compound, space group, system, theory, remark, result
C, Fd-3m, "La at a substitutional site, q = -1, defect density 1×10²⁰ cm⁻³, without phonon-carrier scattering", PBEsol (partly with r²SCAN force constants) + T-matrix and Boltzmann transport, "the same calculation in r2SCAN missed its lab check on dopants that give free carriers; from a small supercell, whose images affect the defect strongly", lattice thermal conductivity κ_L at 300 K for a boundary mean free path of 20 nm 59.6 W/m·K; lattice thermal conductivity κ_L at 300 K for a boundary mean free path of 100 nm 150 W/m·K; lattice thermal conductivity κ_L at 300 K for a boundary mean free path of 1000 nm 261 W/m·K
β-Si3N4(0001) covered with NH2 (6.0 nm⁻²) and NH (6.0 nm⁻²), -, "band of the symmetric N-H stretch of hydrogen-bonded NH2 bonded to Si (one mode per cell) at the reacting site before the step N-MoF5* + N2H4 → N-MoF4(NHNH2)* + HF (earlier: MoF6 binds at N-H and loses F as HF; one surface proton had also moved), cell area 1.5 nm²", r²SCAN+rVV10, such values missed their lab check in r2SCAN+rVV10, band position (harmonic approximation) 3486 1/cm; harmonic vibrational frequency upon H-to-D isotopic substitution 2521 1/cm
V_O filled by two H in low-density amorphous InGaZnO4 (mass density 5.24 g/cm³), -, averaged over sites, r²SCAN + transition-state theory, a learned potential made the glass; not checked against measurements, "log10(rate/s⁻¹) at T = 100 °C, metal-bound H hopping to another metal by the lowest-barrier path, charge 0 2.6; log10(rate/s⁻¹) at T = 250 °C, metal-bound H hopping to another metal by the lowest-barrier path, charge 0 5.6; log10(rate/s⁻¹) at T = 400 °C, metal-bound H hopping to another metal by the lowest-barrier path, charge 0 7.2"
the gas-phase reaction Ir(EtCp)(C2H4)2 + NH3 → Ir(NH2)(C2H4)2 + EtCpH, -, -, ωB97M(2)//PBE0-D3(BJ), not checked against measurements, reaction enthalpy ΔH_r at T = 298 K 252.6 kJ mol⁻¹
amorphous SiO2 with 4.1 OH per 100 Å² of surface, -, "reaction O-H* + MoOCl4 → O-MoOCl3* + HCl at a full inhibitor layer of ethanol (bound by EtOH + OH* → C2H5O* + H2O; 3.4 per nm²), less one molecule per cell,, 1.45 nm² supercell", r²SCAN+rVV10, an unconfirmed saddle; one patch of a glass that a learned potential made; the slab has a lower form, "d_TS(H–Cl), reacting atoms 1.69 Å; d_TS(Mo–O), reacting atoms 2.04 Å; d(O–H)_TS, shortest of 3 reacting pairs 1.06 Å; maximum reacting O-H separation at the transition state among 3 1.39 Å; d_TS(Mo–Cl), reacting atoms 2.69 Å"
Ruddlesden-Popper Sr3Ti2O7 with 1 Pb for Sr in 2 formula units, -, "stress-free, space group P1", DFT (LDA), not checked against measurements, theoretical electronic band gap 1.27 eV
wurtzite GaN doped with 8.33% Y on the cation sites, -, "(0001) film, -2% biaxial strain, one Ga44Y4N48 SQS", DFT (LDA), the same calculation in r2SCAN+rVV10 missed its lab check, ion-clamped dielectric constant perpendicular to c 5.78; optical dielectric constant along the c-axis 6.08
gaseous RuOCl2, -, name: dichlorooxoruthenium, binary-encounter-Bethe (BEB) theory on Hartree-Fock orbitals with an ωB97M-V threshold, not checked against measurements; Hartree-Fock's electronic state may differ from DFT's; a ground state's spin is unsure, total electron-impact ionization cross section Q_ion(12 eV) 0.120 Å²; total electron-impact ionization cross section Q_ion(15 eV) 1.09 Å²; total electron-impact ionization cross section Q_ion(20 eV) 3.53 Å²; total electron-impact ionization cross section Q_ion(30 eV) 7.10 Å²; total electron-impact ionization cross section Q_ion(50 eV) 10.2 Å²; total electron-impact ionization cross section Q_ion(70 eV) 11.0 Å²